Simulation summary

When CaCo₅Zn₇ (Imm2) is calculated with r2SCAN, the calculated band gap is 0.00 eV.